Calculated properties

crystal, system, functional, remark, result
chlorine substituting for oxygen in amorphous indium zinc oxide with In:Zn = 1:1, "on the site of a host O formerly bound to In (2.10 Å), In (2.14 Å), In (2.17 Å) and In (2.18 Å)", HSE06 (relaxed in HSE06), a learned potential made the glass; not checked against measurements; one site in one model; includes a lasting rearrangement of the glass, trap depth Ec − Et (1−/1+) -1.26 eV
"hydroxylated rutile SnO2(110), with 4.7 terminal OH and 4.7 bridging OH per nm², after replacing 4.7 OH per nm² by F", 1.29 nm² cell, r2SCAN+rVV10, sensitive to the slab's thickness, "mean QTAIM (Bader) atomic charge in the starting surface, surface Sn subsequently bonded to 1 added F 2.60 e; mean net atomic charge (Bader) after modification, surface Sn with 1 added F neighbors 2.65 e; ⟨d(Sn–O)⟩ of the intact back bonds before modification for surface Sn bonded to 1 of the added F atoms 2.078 Å; mean interatomic distance along intact Sn–O back bonds in the modified surface, for surface Sn binding 1 added F 2.075 Å"